compound  space group  case  method  remark  result
Ga-Zn-O in the amorphous phase (Ga:Zn at. ratio 1:2)  -  Ga atom (bonded to 4 O; 3.51 Å from the defect) at interstitial H (charge -1; as a hydroxyl; nearest metals Ga at 2.5 Å, Zn at 2.6 Å, Ga at 2.7 Å, Zn at 2.7 Å and Zn at 2.7 Å)  r2SCAN  such values missed their lab check; a learned potential made the glass; metals trap two of the electrons, and in HSE06 such forms are almost never as stable as charge +1  ⁷¹Ga C_Q 10.4 MHz; electric-field-gradient (EFG) asymmetry η 0.46
In-Ga-O in the amorphous phase (In:Ga at. ratio 3:1)  -  In atom (bonded to 5 O at 2.06 to 2.16 Å) (the higher in coupling of 2 such), pristine, quenched model 7  HSE06 on r2SCAN geometries  such values missed their lab check, which had only other elements; a learned potential made the glass  ¹¹⁵In quadrupolar coupling constant C_Q 301 MHz
dissociation of adsorbed cyclo[C(CH3)(NCH3)N(CH3)SiH2] into adsorbed cyclo[C(CH3)(NCH3)N(CH3)SiH] and adsorbed H on the Ni/Si-terminated NiSi(010) slab (axis convention b < a < c)  -  -  optB88-vdW//rev-vdW-DF2  not checked against measurements; a bond is so stretched that an adsorbate may be little more than its pieces  reaction energy with each species adsorbed separately -0.60 eV
OsAl  Pm-3m  Ir on Os's site  r2SCAN  -  QTAIM atomic charge q(Ir) -2.34 e; atomic magnetic moment of iridium 0 μB; relaxation volume ΔV_rel -0.2 Å3; d_min(Ir-Al) 2.60 Å; d_min(Ir-Os) 3.00 Å
SiH2Cl2(a) → SiHCl2(a) + H(a) on Si-terminated t-WSi2(112) predosed to a coverage of 14.5 O atoms/nm²  -  surface cell area 1.24 nm²  r2SCAN+rVV10//rev-vdW-DF2  the same calculation in rev-vdW-DF2 missed its lab check on clean surfaces' barriers; the layer has a lower arrangement that the search missed; the barrier may be too high, as the path starts above the reactants' lowest state; the surface itself rearranges; the layer rearranges into a higher form than its reference, and a lower one may exist; may include a further rebuilding of the surface  E_a,app (from the gas-phase reactant) 2.31 eV; transition-state energy relative to that on the clean surface, both referenced to the gas phase 2.40 eV
GaN(10-10), with one F on each top Ga and one H on each top N  -  surface F atom (bonded to Ga, and to Hf of the adsorbate; level with the adsorbate-free surface's top heavy atom) beside reacted HfCl4 (turned into Cl4FHf (with F from the slab, on F and Ga)), coverage = 1.01/nm2  HSE06 ΔSCF on r2SCAN+rVV10 geometries  its lab check passed, but had no case like this; other products may be lower  F 1s binding energy (referenced to the vacuum level of the adsorbate-free surface, calibrated to one measured line) 691.70 eV
bare Al(111) surface  -  reaction WCl4* → WCl3* + Cl* (further dissociation; following WCl5 → WCl4* + Cl*; the grafted W is bonded to four Al of the surface), 1.10 nm² surface cell  transition-state theory on RPBE//r2SCAN+rVV10  not checked against measurements; a lower path may exist; the saddle may be that of another motion  log k (base 10, s⁻¹), 100 °C 8.7; log k (base 10, s⁻¹), 200 °C 9.7; log k (base 10, s⁻¹), 300 °C 10.4; log k (base 10, s⁻¹), 400 °C 10.9
step Ti(CH3C(CH3)O)* → Ti* + CH3C(CH3)O* on the Si/Ti-terminated Ti5Si3(0001) surface  -  -  rev-vdW-DF2  this method missed its lab check  transition-state energy relative to the adsorbed reactant 0.53 eV